Ruthenium at the gallium position (Ru_Ga) in monoclinic GaAl7N8 (gallium aluminum nitride) in Cm (an ordered alloy) was studied in HSE06 (remark: less sure for a partly filled d or f shell; the host's gap may be too narrow), where its E(+2/+1) - E_VBM equals 0.79 eV, its E_CBM - E(+2/+1) equals 4.44 eV, its E(+1/0) - E_VBM equals 2.76 eV, its E_CBM - E(+1/0) equals 2.47 eV, its E(0/-1) - E_VBM equals 3.44 eV and its E_CBM - E(0/-1) equals 1.79 eV.

Cd on Sn's site in free-standing monolayer 1T-SnSe2 was studied in r2SCAN+rVV10 (remark: such values missed their lab check), where its E(+2/+1) - E_VBM equals 0.18 eV, its E_CBM - E(+2/+1) equals 0.93 eV, its (+2/+1) transition level referenced to vacuum equals -6.16 eV, its E(+1/0) - E_VBM equals 0.32 eV, its E_CBM - E(+1/0) equals 0.79 eV and its (+1/0) transition level referenced to vacuum equals -6.02 eV.

S substituting for Mo in an isolated 2H-MoS2 monolayer biaxially stretched by 4% was studied in dielectric-dependent range-separated hybrid r2SCAN (remark: such values missed their lab check), where its E(0/-1) - E_VBM equals 1.44 eV, its E_CBM - E(0/-1) equals 0.32 eV and its (0/-1) transition level referenced to vacuum equals -4.92 eV.

A boron interstitial defect (B_i) in alpha-Si3N4 was studied in G0W0@r2SCAN + r2SCAN relaxation energies (remark: a lower state may be missing; a charge may not be stable; the host's gap may be too narrow; not converged with the cell's size; not checked against measurements), where its E(-1/-2) - E_VBM equals 4.63 eV and its E(-2/-3) - E_VBM equals 4.39 eV.

Within HISS, copper at the silicon position (Cu_Si) in alpha-quartz SiO2 (net spin 4 μB at charge +1 and 3 μB at charge 0) (remark: the same atoms are lower as another defect; this method missed its lab check) is found to have an E(+1/0) - E_VBM of 1.63 eV and an E_CBM - E(+1/0) of 7.35 eV.

Within r2SCAN with HSE06 band edges, a nickel interstitial defect (Ni_i) in periclase (MgO) (remark: a lower state may be missing; less sure for a partly filled d or f shell; an unsure finite-size correction; the carriers may be the host's own; a charge may not be stable; the host's gap may be too narrow) is found to have an E(+3/+2) - E_VBM of 0.38 eV and an E_CBM - E(+3/+2) of 6.16 eV.

Within DD-RSH-CAM, a zinc interstitial defect (Zn_i) in cubic Y2O3 (remark: a lower state may be missing; the guest may have taken a host atom's site; a charge may not be stable; the host's gap may be too wide; this method missed its lab check) is found to have an E(-1/-2) - E_VBM of 6.03 eV and an E_CBM - E(-1/-2) of 1.05 eV.

Manganese at the hafnium position (Mn_Hf) in monoclinic HfZrO4 (hafnium zirconium oxide) in Pc (net spin 4 μB at charge -1 and 5 μB at charge -2) was studied in HISS (remark: this method missed its lab check), where its E(-1/-2) - E_VBM equals 3.07 eV and its E_CBM - E(-1/-2) equals 3.43 eV.

Within DD-r2SCAN, copper at the silicon position (Cu_Si) in 4H-SiC (on the hexagonal site of Si, net spin 2 μB at charge +1 and 3 μB at charge 0) (remark: the spin is unsure) is found to have an E(+1/0) - E_VBM of 0.18 eV and an E_CBM - E(+1/0) of 3.32 eV.

interstitial O in amorphous InGaZnO4 (cooled at 270 K/ps) (at a site where it rests at charge 0 as a peroxide ion, with O bonded to Ga at 2.05 Å, and O bonded to Zn at 1.98 Å, In at 2.28 Å, In at 2.29 Å) was studied in r2SCAN (remark: a learned potential made the glass; not checked against measurements, and a related check on crystals missed; one site in one model; includes a lasting rearrangement of the glass), where its E(0/-2) - E_VBM equals 0.43 eV.

free-standing GaTe monolayer with Ga at the Te site was studied in HSE06 (remark: the defect holds the carrier little better than the perfect sheet does; such values missed their lab check), where its E(+2/+1) - E_VBM equals -0.49 eV, its E_CBM - E(+2/+1) equals 2.66 eV and its (+2/+1) transition level referenced to vacuum equals -6.21 eV.

Within HSE06, Ba on Hf's site in HfO2 in Pca21 (remark: the host's gap may be too narrow) is found to have an E(0/-1) - E_VBM of 1.02 eV, an E_CBM - E(0/-1) of 5.05 eV, an E(-1/-2) - E_VBM of 1.46 eV and an E_CBM - E(-1/-2) of 4.62 eV.

Antimony at the aluminum position (Sb_Al) in wurtzite AlN was studied in G0W0@r2SCAN + r2SCAN relaxation energies (remark: an unsure finite-size correction; a charge may not be stable; the host's gap may be too narrow; not converged with the cell's size; not checked against measurements), where its E(+2/+1) - E_VBM equals 3.51 eV.

Within DD-RSH-CAM, O on N's site in Si2CN4 in Aea2 (on the 8b site with 1 C neighbours at a mean 1.21 Å) (remark: this method missed its lab check) is found to have an E(+1/0) - E_VBM of 3.88 eV, an E_CBM - E(+1/0) of 3.59 eV, an E(0/-1) - E_VBM of 4.62 eV and an E_CBM - E(0/-1) of 2.84 eV.

A sodium interstitial defect (Na_i) in t-ZrO2 was studied in DD-RSH-CAM (remark: a lower state may be missing; this method missed its lab check), where its E(+1/0) - E_VBM equals 6.10 eV and its E_CBM - E(+1/0) equals 0.56 eV.

Within HSE06, a cobalt interstitial defect (Co_i) in alpha-Al2O3 in R-3c (in its lowest form at each charge) (remark: not checked against measurements) is found to have an E(+3/+2) - E_VBM of 2.06 eV, a linear pressure coefficient of ε(+3/+2) − E_VBM of -2 meV/GPa and a pressure coefficient of E_C − ε(+3/+2) of 53 meV/GPa.